Calculated properties

AgTi2S4 in Fd-3m, No. 227 was studied in r²SCAN, where its magnetic moment equals 0.13 μB/atom.